Calculated properties

With r2SCAN+rVV10, we obtain for the clean HfN(100) surface after uptake of 7.4 F atoms/nm² (0.81 nm² surface cell) (remark: from a provisional projection; r2SCAN+rVV10's magnetism here may be an artefact) a mean ICOHP per F-Hf bond, added F with 1 Hf neighbors of -7.71 eV and a mean F-Hf bond order (ICOBI) for added F bonded to 1 Hf of 0.92.